DFT results

Tc6CoGe (space group Pmm2, No. 25) | DFT-r2SCAN | cell volume per atom 13.7 Å^3/atom
BaCuP (space group P6_3/mmc, No. 194) | isotropic Eliashberg theory in PBEsol | isotropic Migdal–Eliashberg critical temperature 0.0 K